Rb2CuCl2Br2 (P21/c), Ag substituting for Cu, 1 in 4
functional: MACE-MPA-0 (machine-learned potential)
energy of substitution: 0.2 eV

Zr2Mo3Ge4 (P21/c), (010) surface, 10.2 Å film
functional: r²SCAN+SOC
E_vac − E_F: 3.7 eV

AlY₂LaO₆ (#146)
functional: GGA-PBEsol
ρ: 5.797 g/cc
mean NN distance: 2.032 Å
a-axis lattice constant: 5.686 Å
unit-cell edge length c: 13.49 Å
average distance between Y and its 6 nearest neighbours: 2.268 Å

VRu4Ge3 (I4/mmm)
functional: r²SCAN
mean atomic volume: 14 Å³ per atom

Ti3Co4Cu (R-3m), neutral Co vacancy (next to 6 Co, 1 Cu and 7 Ti), 32-atom cell, from the pure elements
functional: GGA-PBEsol
E_form: 1.4 eV

VCo4Ga3 (I4/mmm), (100) surface, 6.0 Å film
functional: GGA-PBEsol
E_vac − E_F: 4.9 eV

ScRuGa5 (P4/mmm)
functional: GGA-PBEsol
density of states within about 0.4 eV of the Fermi energy: 0.367 states/eV per atom

Al₃ZnAu₄Sr₂ (#115), silver-for-gold substitution (Ag_{Au}) (site 2 of 3), 5% Ag doping
functional: r²SCAN
a-axis lattice constant: 4.533 Å
unit-cell edge length c: 10.38 Å
⟨d_NN⟩ (dopant site, 4-fold coordination): 2.672 Å
change in average atomic volume: 0.132 %

Zn₈VHf₃ (#8), gallium-for-zinc substitution (Ga_{Zn}) (site 2 of 4), substituted fraction x = 1/24
functional: HSE
energy of substitution: -0.4 eV

Ni5Cu6 (C2/m), (100) surface, 12.2 Å film
functional: GGA-PBEsol
density of states within about 0.2 eV of the Fermi energy: 1.295 states/eV per atom

Cr₄W (110) (#87), 9.2 Å thick film
functional: LDA
E_vac − E_F: 4.1 eV

InNiLa₃SbS₆ (#1), well-separated dopants
functional: PBEsol+DMFT
maximum dynamically screened moment of a d shell in the paramagnetic state: 0.300 μ_B
largest instantaneous d-shell magnetic moment: 1.027 μ_B

VGdO₄ (#141), arsenic-for-oxygen substitution (As_{O}), substituted fraction x = 1/24
functional: HSE
theoretical HOMO-LUMO gap: 1.298 eV
net magnetic moment of the simulation cell (spin only): 43 μ_B
maximum local spin moment: 6.946 μ_B

Pt9AgCu2 (P4/mmm)
functional: SOGGA
density of states within about 0.4 eV of the Fermi energy: 0.885 states/eV per atom

1T-TaTe₂ (#164), freestanding sheet, layer count 1
functional: N12
E_vac − E_F: 4.1 eV

Mn2HfWO8 (Cmmm), F substituting for O (next to 2 Mn and 1 W), 1 in 16
functional: B3LYP
remark: not the ground state; doubtful
theoretical largest gap near E_F: 0.708 eV
theoretical HOMO-LUMO gap: 0.000 eV